First-principles data

Formula; Space group; Case; Theory; Remark; Result
zircon-type HfSiO4; -; Cu dopant on a Hf site (CuHf), charge -1, spin 1, about C2v symmetry, nucleus: Cu with 6 O at 1.99 to 2.18 Å, part of the defect and with the most spin; HSE06; -; "net spin on the atom (in its Voronoi cell) 1.094 electrons; net s spin on the atom (in its PAW sphere) -0.004 electrons; net p spin on the atom (in its PAW sphere) -0.007 electrons; net d spin on the atom (in its PAW sphere) 1.107 electrons"
ZrB2; #191; Li interstitial (Li_i); PBEsol on r2SCAN geometries; "not checked against measurements; may not be converged with the cell's size"; solution energy (against bulk Li) 5.81 eV
the reaction iPr-dad* → CH3CH(CH3)NCHCHNC(CH3)CH3* + H* on Ni(111); -; iPr-dad: 1,4-diisopropyl-1,4-diazabutadiene; r2SCAN+rVV10//rev-vdW-DF2; the same calculation in rev-vdW-DF2 missed its lab check; "activation barrier from the adsorbed reactant 0.80 eV; energy of the transition state relative to the gas-phase reactant -2.40 eV"
amorphous In-Ga mixed oxide with a molar In-to-Ga ratio of 3:1; -; "In atom (with a share of the trapped electrons; neighbours O at 2.07, 2.22, 2.23 and 2.34 Å; H at 1.70 Å; nearest metal Ga at 2.88 Å; 1.7 Å from the defect) at an O vacancy with one H 2.3 Å away (charge -1; as H on metal; the missing O was bonded to 4 In; the metals nearest to the vacant site are Ga at 1.6 Å, In at 2.2 Å, In at 2.3 Å, In at 2.6 Å and In at 3.7 Å)"; r2SCAN ΔSCF; "not checked against measurements; a learned potential made the glass; it may ionize in a larger cell; metals trap two of the electrons, and in HSE06 such forms are almost never as stable as charge +1; without the cell's charged background, about 0.2 eV higher per unit of positive charge"; core-level In 3d binding-energy shift (relative to its element's mean in the defect-free film) 0.25 eV
otherwise uncovered (110) surface of GaAs; -; "reaction C(CH3)3* → H* + CH2C(CH3)2(g) (β-hydride elimination; the group's β H atom goes to the Ga atom that bore the alkyl) at two bonded surface atoms (Ga-C(CH3)3 and bare As), A = 1.35 nm² per surface cell"; RPBE//r2SCAN+rVV10; "not checked against measurements; the surface rearranged as it relaxed"; "reaction energy (to the separated products) 0.24 eV; reaction energy (to the adsorbed products, before desorption) 0.47 eV; desorption energy of the gaseous product -0.23 eV"
a-HfO2 with each replaced O exchanged for 2 F, 7.5 per nm², starting from the bare surface; -; recoil ejection of HfF from the surface, whole HfF group kicked along the outward surface normal, 6 Hf–F bonds to the surface, group's Hf atom 1.82 Å below the topmost atom, 1.19 nm² cell, 0 K; HSE06 on r2SCAN geometries; "not checked against measurements; a learned potential made the glass"; frozen-atom removal energy (to take neutral HfF far away with every atom frozen) 23.46 eV
amorphous In-Ga mixed oxide with a molar In-to-Ga ratio of 1:1; -; "O atom (neighbours Ga at 1.85 Å (which has 4 O), In at 2.15 Å (5 O), In at 2.22 Å (6 O), In at 2.23 Å (5 O); 1.47 Å from the defect) at an O vacancy (charge +2; the missing O was bonded to 3 In and 1 Ga; nearest metals In at 2.0 Å, In at 2.1 Å, Ga at 2.3 Å, In at 2.5 Å and Ga at 3.3 Å)"; r2SCAN with a full core hole; "such values missed their lab check; a learned potential made the glass"; "shift of the onset of the O K-edge absorption (relative to the same atom without the defect) 0.12 eV; shift of the centroid of the O K-edge absorption (relative to the same atom without the defect) 0.26 eV"
gas-phase dissociative ionization e⁻ + Te(NEt2)(OH) → Te(OH)⁺ + NEt2 + 2 e⁻; -; -; B2GP-PLYP-D3(BJ)//ωB97X-D3(BJ); not checked against measurements; thermochemical threshold energy at 0 K 10.54 eV